Simulation summary

According to r²SCANh, neutral antisite Br on the Ge sublattice (Br(Ge)) in Cs2GeBr6 in Fm-3m, cubic (supercell of 36 atoms) has a calculated widest gap near the Fermi level of 1.156 eV, a calculated gap between filled and empty levels of 1.156 eV, a net spin moment of the cell of 1 μB and a largest spin moment on one atom of 0.311 μB.
At the DFT-PBEsol level, Ge3Si5 in I-42m shows a calculated widest gap near the Fermi level of 0.380 eV and a calculated gap between filled and empty levels of 0.380 eV.
In experiments on undoped ScN (Fm-3m), the band gap is 0.9 eV. At the DFT-HSE06 level, a Li atom occupying a Sc lattice site (Li(Sc)) in cubic scandium nitride (1 out of 16) shows a calculated widest gap near the Fermi level of 1.174 eV and a calculated gap between filled and empty levels of 0.000 eV.
In experiments on undoped LuVO4 (I41/amd), the band gap is 3.8 eV (single crystal). According to optB86b-vdW+U, Sb substituting for Lu in zircon-type LuVO4 in I41/amd (1 in 6) has a calculated widest gap near the Fermi level of 2.478 eV and a calculated gap between filled and empty levels of 2.478 eV.
At the DFT-PBEsol level, a neutral Zn-site vacancy (V(Zn)) in Zn2In3AlO8 in R-3m, rhombohedral (supercell of 28 atoms) (remark: doubtful) shows a calculated widest gap near the Fermi level of 1.653 eV.
According to DD-RSH-CAM, a neutral S-site vacancy (V(S)) (site 1 of 4) in InGa3S4 in R3m, rhombohedral (supercell of 32 atoms) has a calculated widest gap near the Fermi level of 1.283 eV and a calculated gap between filled and empty levels of 1.283 eV.
According to DFT-r2SCAN, LaTiP2O8 in C2 has a calculated widest gap near the Fermi level of 3.020 eV and a calculated gap between filled and empty levels of 1.035 eV.
According to TM, a neutral native P interstitial (P(i)) in InGaAl2P4 in I-4, tetragonal (supercell of 32 atoms) has a calculated widest gap near the Fermi level of 0.389 eV and a calculated gap between filled and empty levels of 0.000 eV.